Calculated properties

r²SCAN predicts that tetragonal SnO2 (P42/mnm) with 4.17% of the Sn atoms replaced by P (1.1×10²¹ cm⁻³) (periodic array of neutral dopants, at the undoped r2SCAN lattice, no spin-orbit coupling) (remark: not checked against measurements) has an rms electron–defect scattering matrix element of the dopant multiplied by supercell volume Ω, for q = 0.65 Å⁻¹ at 1.50 eV from the conduction band edge of 2 eV Å³.
ωB97M-V//ωB97X-D3(BJ) gives gas-phase bond cleavage in InF2I⁻ yielding InFI + F⁻ (remark: not checked against measurements) a dissociation energy D_0 of 3.50 eV.
PBEsol ΔSCF on r2SCAN+rVV10 geometries predicts that a Si atom (bonded to N and 3 C; one of 2 alike) of intact adsorbed SiMe3(NHSiMe3) on bare Ru(0001) (coverage 0.99 per nm²) (remark: not checked against measurements; at best metastable, as a reacted form is lower) has a core-level Si 2p3/2 binding-energy shift (relative to Si bonded to N and 3 C in gaseous SiMe3(NHSiMe3), after adding the adsorbate-free surface's work function) of -0.30 eV.
ωB97M-V/SMD//B3LYP-D4 predicts that Si-O bond breaking by aqueous HF/H3PO4 etchant in the Si(CH3)3-OSiH3 cluster model of low-k carbon-doped oxide (3 further explicit waters, etchant at 1 mol/L, its parts already together, direct path with no adduct) (remark: this method missed its lab check) has a Gibbs free energy of association of the separated reactants into the reactant complex at 25 °C of 24.4 kJ/mol, a ΔG(TS) vs. isolated reactants at 25 °C (Si–F formation, Si–O scission, 4 H transfers) of 99.6 kJ/mol and a free energy of the product complex with respect to the isolated reactants at 25 °C of 20.8 kJ/mol.